DFT results

RPBE-D3//r2SCAN+rVV10 gives atomic Br adsorbed on fluorinated monoclinic HfO2(-111), with 18.3 F per nm² (at an adsorbate coverage of 0.76 per square nanometre) (remark: not checked against measurements; the surface is metastable, as it has a lower form; a bond of the surface opens) an E_slab+ads − E_slab − E_ads,free of -0.16 eV and an adsorption energy relative to ½ Br2 of 0.96 eV. rev-vdW-DF2 predicts that MoF6 adsorbed on Mo(110) already carrying 10.7 H adatoms per square nanometre (slab cell with a surface area of 1.12 nm²) (remark: this method missed its lab check on clean surfaces; a bond is so stretched that an adsorbate may be little more than its pieces; an adsorbed state may be short-lived; a ligand has nearly left the adsorbed molecule) has a chemisorption or physisorption energy (negative if bound) of -2.17 eV. CCSD(T)-corrected RPA+rSE//r2SCAN+rVV10 predicts that Me2AlCl on Si(111) whose top Si atoms each carry one H (undissociated, 0.87 molecules/nm²) (remark: not checked against measurements; counts from the monomer, though the vapour can be largely dimers) has an E_slab+ads − E_slab − E_ads,free of -0.42 eV. rev-vdW-DF2//r2SCAN+rVV10 predicts that β-phase Si3N4(10-10) with 4.5 NH2 and 4.5 NH per square nanometre and HfCl4 adsorbed on it (undissociated, 0.76 molecules/nm²) (remark: not checked against measurements) has an E_slab+ads − E_slab − E_ads,free of -1.86 eV.